When an Al vacancy near the interface of Si$_{3}$N$_{4}$ on polar Al$_{0.25}$Ga$_{0.75}$N surfaces (depth 3.2 Å into Al$_{0.25}$Ga$_{0.75}$N from interface 1 (metal-face Al$_{0.25}$Ga$_{0.75}$N(0001)/Si$_{3}$N$_{4}$ interface), bonded to 4 N) is calculated with HSE06 (remark: one site in one model; the defect moves or rebonds away from this site; this method missed its lab check), the transition level above valence band of Al0.25Ga0.75N (0/-1) is 1.42 eV, the transition level below conduction band of Al0.25Ga0.75N (0/-1) is 2.30 eV, the transition level above valence band of amorphous Si3N4 (0/-1) is 0.64 eV, the transition level below conduction band of amorphous Si3N4 (0/-1) is 3.81 eV, the transition level above valence band of Al0.25Ga0.75N (-1/-2) is 1.82 eV and the transition level below conduction band of Al0.25Ga0.75N (-1/-2) is 1.90 eV.
When a near-interface V_N–H defect in the Al$_{2}$O$_{3}$/Al$_{0.25}$Ga$_{0.75}$N(0001) stack (depth 1.5 Å in the Al$_{0.25}$Ga$_{0.75}$N, Ga-polar (0001) face against Al$_{2}$O$_{3}$, interface 1) is calculated with HSE06 (remark: one site in one model; a metastable level; the passivant doesn't stay bonded at the defect; includes a wider rearrangement of the stack; its depth differs with its charge; this method missed its lab check), the transition level above valence band of Al0.25Ga0.75N (+4/+3) is 2.83 eV, the transition level above valence band of Al0.25Ga0.75N (+3/+2) is 1.41 eV and the transition level above valence band of Al0.25Ga0.75N (+2/+1) is 3.30 eV.
We ran HSE06 on interstitial H near the interface of SiO2 on the polar faces of Al0.25Ga0.75N (1.5 Å into the amorphous SiO2 from interface 1, the metal face, (0001), of Al0.25Ga0.75N against SiO2, bonded to 1 N at charge +1, bonded to 1 Al at charge -1) (remark: one site in one model; its depth differs with its charge; this method missed its lab check) and found that its transition level above valence band of Al0.25Ga0.75N (+1/-1) is 2.50 eV, its transition level below conduction band of Al0.25Ga0.75N (+1/-1) is 1.22 eV, its transition level above valence band of amorphous SiO2 (+1/-1) is 3.50 eV and its transition level below conduction band of amorphous SiO2 (+1/-1) is 3.97 eV.